First-principles data

* amorphous multicomponent oxide with In, Ga and Zn cations in a mole ratio of 2:1:2, hydroxyl's H at interstitial H (charge +1): HSE06 on r²SCAN geometries (remark: such values missed their lab check, which had only other elements; a learned potential made the glass; some sites aren't minima in HSE06; some sites include a lasting rearrangement of the glass) mean abs(C_Q) for ²H over 28 sites 0.228 MHz, ²H quadrupole coupling e²qQ/h (C_Q), smallest magnitude among 28 sites 0.131 MHz, largest ²H NMR quadrupolar coupling magnitude C_Q in a set of 28 sites 0.300 MHz, spread (1 s.d.) in the absolute value of the nuclear quadrupole coupling constant C_Q of ²H among 28 sites 0.046 MHz, average of abs(C_Q) for hydrogen-2 over the 4 sites where the O it is bound to is bonded to 2 In 0.240 MHz, average absolute value of C_Q(²H) across the 3 O–H sites whose O has 2 In and 1 Ga bonded neighbors 0.169 MHz
* amorphous In-Ga-Zn oxide (In:Ga:Zn = 1:3:6), H on metal at an O vacancy holding one H (charge -1; with two electrons trapped on metals): HSE06 on r²SCAN geometries (remark: such values missed their lab check, which had only other elements; a learned potential made the glass; some sites may ionize in a larger cell; some sites aren't minima in HSE06; some sites include a lasting rearrangement of the glass; most sites are probably less stable than at charge +1) ⟨abs(C_Q)⟩ of ²H over 6 sites bonded to 1 In and 1 Zn 0.067 MHz, magnitude of the ²H quadrupole coupling constant C_Q (e²qQ/h), mean of 11 sites bonded to 2 Zn 0.063 MHz
* amorphous In-Ga oxide (In:Ga = 1:2), H on metal at an O vacancy holding two H (charge 0): LAK on r²SCAN geometries (remark: such values missed their lab check, which had only other elements; a learned potential made the glass; some sites include a lasting rearrangement of the glass) mean abs(C_Q) for ²H over 16 sites 0.079 MHz, ²H quadrupole coupling e²qQ/h (C_Q), smallest magnitude among 16 sites 0.029 MHz, largest ²H NMR quadrupolar coupling magnitude C_Q in a set of 16 sites 0.101 MHz, spread (1 s.d.) in the absolute value of the nuclear quadrupole coupling constant C_Q of ²H among 16 sites 0.016 MHz, magnitude of the ²H quadrupole coupling constant C_Q (e²qQ/h), mean of 9 sites bonded to 1 Ga 0.081 MHz, magnitude of the ²H quadrupole coupling constant C_Q (e²qQ/h), mean of 4 sites bonded to 2 Ga 0.088 MHz
* InGaZnO<sub>4</sub> (amorphous, low density, 5.24 g/cm³), H on metal at an O vacancy holding two H (charge 0): LAK on r²SCAN geometries (remark: such values missed their lab check, which had only other elements; a learned potential made the glass; some sites include a lasting rearrangement of the glass) mean abs(C_Q) for ²H over 18 sites 0.068 MHz, ²H quadrupole coupling e²qQ/h (C_Q), smallest magnitude among 18 sites 0.034 MHz, largest ²H NMR quadrupolar coupling magnitude C_Q in a set of 18 sites 0.088 MHz, spread (1 s.d.) in the absolute value of the nuclear quadrupole coupling constant C_Q of ²H among 18 sites 0.014 MHz, ⟨abs(C_Q)⟩ of ²H over 5 sites bonded to 1 Ga and 1 Zn 0.076 MHz, ⟨abs(C_Q)⟩ of ²H over 3 sites bonded to 1 In and 1 Zn 0.068 MHz
* amorphous Ga-Zn mixed oxide with a molar Ga-to-Zn ratio of 1:1, H on metal at an O vacancy holding one H (charge +1): LAK on r²SCAN geometries (remark: such values missed their lab check, which had only other elements; a learned potential made the glass; some sites include a lasting rearrangement of the glass) mean abs(C_Q) for ²H over 24 sites 0.073 MHz, ²H quadrupole coupling e²qQ/h (C_Q), smallest magnitude among 24 sites 0.048 MHz, largest ²H NMR quadrupolar coupling magnitude C_Q in a set of 24 sites 0.109 MHz, spread (1 s.d.) in the absolute value of the nuclear quadrupole coupling constant C_Q of ²H among 24 sites 0.015 MHz, ⟨abs(C_Q)⟩ of ²H over 11 sites bonded to 1 Ga and 1 Zn 0.075 MHz, magnitude of the ²H quadrupole coupling constant C_Q (e²qQ/h), mean of 6 sites bonded to 2 Zn 0.076 MHz
* amorphous multicomponent oxide with In, Ga and Zn cations in a mole ratio of 1:3:2, hydroxyl's H at interstitial H (charge -1; with two electrons trapped on metals): HSE06 on r²SCAN geometries (remark: such values missed their lab check, which had only other elements; a learned potential made the glass; some sites may ionize in a larger cell; some sites include a lasting rearrangement of the glass; most sites are probably less stable than at charge +1) mean abs(C_Q) for ²H over 33 sites 0.251 MHz, ²H quadrupole coupling e²qQ/h (C_Q), smallest magnitude among 33 sites 0.105 MHz, largest ²H NMR quadrupolar coupling magnitude C_Q in a set of 33 sites 0.303 MHz, spread (1 s.d.) in the absolute value of the nuclear quadrupole coupling constant C_Q of ²H among 33 sites 0.048 MHz, average absolute value of C_Q(²H) across the 8 O–H sites whose O has 1 Ga and 1 Zn bonded neighbors 0.271 MHz, size of the quadrupole coupling C_Q of ²H (mean over the 7 sites where its O is bonded to 1 In, 1 Ga and 1 Zn) 0.242 MHz
* amorphous multicomponent oxide with In, Ga and Zn cations in a mole ratio of 2:1:1, H on metal at interstitial H (charge -1): r2SCAN meta-GGA (remark: such values missed their lab check, which had only other elements; a learned potential made the glass; some sites aren't minima in HSE06; some sites include a lasting rearrangement of the glass; most sites probably have a lower form) mean abs(C_Q) for ²H over 32 sites 0.059 MHz, ²H quadrupole coupling e²qQ/h (C_Q), smallest magnitude among 32 sites 0.030 MHz, largest ²H NMR quadrupolar coupling magnitude C_Q in a set of 32 sites 0.083 MHz, spread (1 s.d.) in the absolute value of the nuclear quadrupole coupling constant C_Q of ²H among 32 sites 0.015 MHz, magnitude of the ²H quadrupole coupling constant C_Q (e²qQ/h), mean of 4 sites bonded to 1 In 0.056 MHz, magnitude of the ²H quadrupole coupling constant C_Q (e²qQ/h), mean of 7 sites bonded to 2 In 0.061 MHz
* amorphous In<sub>2</sub>O<sub>3</sub> (a-In<sub>2</sub>O<sub>3</sub>), H on metal at interstitial H (charge -1): LAK on r²SCAN geometries (remark: such values missed their lab check, which had only other elements; a learned potential made the glass; some sites aren't minima in HSE06; some sites include a lasting rearrangement of the glass; most sites probably have a lower form) mean abs(C_Q) for ²H over 28 sites 0.051 MHz, ²H quadrupole coupling e²qQ/h (C_Q), smallest magnitude among 28 sites 0.020 MHz, largest ²H NMR quadrupolar coupling magnitude C_Q in a set of 28 sites 0.087 MHz, spread (1 s.d.) in the absolute value of the nuclear quadrupole coupling constant C_Q of ²H among 28 sites 0.017 MHz, magnitude of the ²H quadrupole coupling constant C_Q (e²qQ/h), mean of 3 sites bonded to 1 In 0.047 MHz, magnitude of the ²H quadrupole coupling constant C_Q (e²qQ/h), mean of 22 sites bonded to 2 In 0.054 MHz